Computed values

| Formula | Space group | Method | Result |
|---|---|---|---|
| Rb2SnI5 | Cm | r²SCAN+rVV10 | Rb 4p orbital occupancy per atom 6.0; centroid of the occupied Rb 4p PDOS (EF = 0) -11.18 eV; Sn 5s orbital occupancy per atom 1.7; centroid of the occupied Sn 5s PDOS (EF = 0) -6.56 eV; Sn 5p orbital occupancy per atom 1.9; I 5p orbital occupancy per atom 5.4 |
| CdAsO2F | P21/m | r2SCAN | O 2p orbital occupancy per atom 5.0; occupied O 2p band centre relative to the VBM -3.61 eV; F 2p orbital occupancy per atom 5.8; occupied F 2p band centre relative to the VBM -3.45 eV |
| orthorhombic RhZr2As | Amm2 | r2SCAN | Zr 4d orbital occupancy per atom 3.0; centroid of the occupied Zr 4d PDOS (EF = 0) -2.61 eV; Rh 4d orbital occupancy per atom 8.3; centroid of the occupied Rh 4d PDOS (EF = 0) -3.07 eV; As 4s orbital occupancy per atom 1.5; centroid of the occupied As 4s PDOS (EF = 0) -12.22 eV |
| rhombohedral Hf4MnS8 | R-3m | r2SCAN | Mn 3d orbital occupancy per atom 5.4; centroid of the occupied Mn 3d PDOS (EF = 0) -3.82 eV; Hf 5d orbital occupancy per atom 2.8; S 3p orbital occupancy per atom 4.6; centroid of the occupied S 3p PDOS (EF = 0) -4.38 eV |
| cubic IrMnTiSi | F-43m | r2SCAN | Ti 3d orbital occupancy per atom 2.9; occupied Ti 3d band centre relative to the VBM -3.00 eV; Mn 3d orbital occupancy per atom 6.2; occupied Mn 3d band centre relative to the VBM -1.44 eV; Ir 5d orbital occupancy per atom 8.0; occupied Ir 5d band centre relative to the VBM -4.26 eV |
| rhombohedral BaCo3V2O10H2 | R-3m | r²SCAN+U | O 2p orbital occupancy per atom 5.0; occupied O 2p band centre relative to the VBM -3.27 eV; H 1s orbital occupancy per atom 0.3; occupied H 1s band centre relative to the VBM -7.38 eV |
| FrNiAlF6 | Imma | r²SCAN+U | Ni 3d orbital occupancy per atom 8.1; occupied Ni 3d band centre relative to the VBM -1.64 eV; Al 3p orbital occupancy per atom 0.5; occupied Al 3p band centre relative to the VBM -5.03 eV; F 2p orbital occupancy per atom 5.7; occupied F 2p band centre relative to the VBM -3.35 eV |
| Ta4NbW4 | I4/mmm | r2SCAN | Ta 5d orbital occupancy per atom 4.0; centroid of the occupied Ta 5d PDOS (EF = 0) -1.96 eV; Nb 4d orbital occupancy per atom 4.4; centroid of the occupied Nb 4d PDOS (EF = 0) -1.75 eV; W 5d orbital occupancy per atom 4.9; centroid of the occupied W 5d PDOS (EF = 0) -2.30 eV |
| orthorhombic Ga3MnHf4 | Pmm2 | r2SCAN | Hf 5d orbital occupancy per atom 3.0; centroid of the occupied Hf 5d PDOS (EF = 0) -1.81 eV; Mn 3d orbital occupancy per atom 5.6; centroid of the occupied Mn 3d PDOS (EF = 0) -2.61 eV; Ga 4s orbital occupancy per atom 1.0; centroid of the occupied Ga 4s PDOS (EF = 0) -6.97 eV |
| Ca2AgGa | Amm2 | r2SCAN | Ag 4d orbital occupancy per atom 9.9; centroid of the occupied Ag 4d PDOS (EF = 0) -5.11 eV; Ga 4s orbital occupancy per atom 1.7; centroid of the occupied Ga 4s PDOS (EF = 0) -5.94 eV; Ga 4p orbital occupancy per atom 3.2; centroid of the occupied Ga 4p PDOS (EF = 0) -1.45 eV |
| La3In5O12 | Ia-3d | r2SCAN | In 5p orbital occupancy per atom 0.7; occupied In 5p band centre relative to the VBM -2.30 eV; O 2p orbital occupancy per atom 4.9; occupied O 2p band centre relative to the VBM -1.42 eV |
| monoclinic InNi2La4Ge4 | C2/m | r2SCAN | La 5d orbital occupancy per atom 2.2; centroid of the occupied La 5d PDOS (EF = 0) -2.20 eV; La 4f orbital occupancy per atom 0.2; centroid of the occupied La 4f PDOS (EF = 0) -1.45 eV; Ni 3d orbital occupancy per atom 8.8; centroid of the occupied Ni 3d PDOS (EF = 0) -1.70 eV |